First-principles data

[r²SCAN+rVV10] Si28.4B12.8O24.7N34.1 glass (remark: a learned potential made the glass): density = 2.547 g/cm³, modulus of elasticity in tension = 144 GPa, average coordination number of the cations = 3.68, average bond distance = 1.634 Å, energy of formation = -1.68 eV/atom
[r²SCAN+rVV10] antimony-selenium-sulfur glass (31 at.% Sb, 26 at.% Se and 43 at.% S) (remark: a learned potential made the glass): density = 4.211 g/cm³, modulus of elasticity in tension = 19.8 GPa, average bond distance = 2.495 Å, energy of formation = -0.116 eV/atom
[DFT-r2SCAN] amorphous Fe29Co28B26P17 (remark: a learned potential made the glass): density = 6.883 g/cm³, CN_avg = 10.9, average bond distance = 2.352 Å, energy of formation = -0.0925 eV/atom
[a learned potential] silicon-arsenic-tellurium-sulfur glass (18 at.% Si, 27 at.% As, 26.4 at.% Te and 28.6 at.% S): density = 3.520 g/cm³, number density of atoms = 31.11 atoms/nm³, ⟨CN⟩ = 2.661
[a learned potential] Si22.7Al15.5O48.2N13.6 glass: density = 2.677 g/cm³, number density of atoms = 79.91 atoms/nm³, average coordination number of the cations = 4.106
[a learned potential] germanium-sulfur glass (18 at.% Ge and 82 at.% S): density = 2.266 g/cm³, number density of atoms = 34.67 atoms/nm³, ⟨CN⟩ = 2.366
[r²SCAN+rVV10] germanium-silicon-tellurium-selenium glass (5 at.% Ge, 6 at.% Si, 49 at.% Te and 40 at.% Se) (remark: a learned potential made the glass): density = 4.929 g/cm³, modulus of elasticity in tension = 16.7 GPa, CN_avg = 2.33, average bond distance = 2.568 Å, energy of formation = -0.0175 eV/atom
[r²SCAN+rVV10] silicon-antimony-selenium glass (6 at.% Si, 18 at.% Sb and 76 at.% Se) (remark: a learned potential made the glass): density = 4.618 g/cm³, modulus of elasticity in tension = 17.4 GPa, CN_avg = 2.39, average bond distance = 2.495 Å, energy of formation = -0.112 eV/atom
[r²SCAN+rVV10] Si18.4La12.4Ti4.6O64.6 glass (remark: a learned potential made the glass): density = 4.211 g/cm³, modulus of elasticity in tension = 83.8 GPa, average coordination number of the cations = 5.38, average bond distance = 2.100 Å, energy of formation = -3.32 eV/atom
[r²SCAN+rVV10] Si33.4Al4.1O41.2N21.2 glass (remark: a learned potential made the glass): density = 2.641 g/cm³, modulus of elasticity in tension = 129 GPa, average coordination number of the cations = 4.01, average bond distance = 1.688 Å, energy of formation = -2.23 eV/atom
[DFT-r2SCAN] non-crystalline W2NiP (remark: a learned potential made the glass): density = 13.73 g/cm³, CN_avg = 11.5, average bond distance = 2.666 Å, energy of formation = -0.0358 eV/atom
[r²SCAN+rVV10] Ti21.7Bi7.8La6.1O64.3 glass (remark: a learned potential made the glass): density = 5.770 g/cm³, modulus of elasticity in tension = 101 GPa, average coordination number of the cations = 6.06, average bond distance = 2.164 Å, energy of formation = -3.04 eV/atom
[a learned potential] germanium-silicon-arsenic-sulfur glass (18 at.% Ge, 10 at.% Si, 27 at.% As and 45 at.% S): density = 3.087 g/cm³, number density of atoms = 36.79 atoms/nm³, ⟨CN⟩ = 2.797
[r²SCAN+rVV10] silver-tellurium-selenium glass (21 at.% Ag, 70 at.% Te and 9 at.% Se) (remark: a learned potential made the glass): density = 6.435 g/cm³, modulus of elasticity in tension = 27.8 GPa, CN_avg = 3.44, average bond distance = 2.837 Å, energy of formation = 0.0621 eV/atom
[r²SCAN+rVV10] Al22.2Si14.8O63 glass (remark: a learned potential made the glass): density = 2.761 g/cm³, modulus of elasticity in tension = 109 GPa, average coordination number of the cations = 4.30, average bond distance = 1.737 Å, energy of formation = -3.07 eV/atom
[r²SCAN+rVV10] As2Se3 glass (remark: a learned potential made the glass): density = 4.395 g/cm³, modulus of elasticity in tension = 15.1 GPa, CN_avg = 2.40, average bond distance = 2.427 Å, energy of formation = -0.0329 eV/atom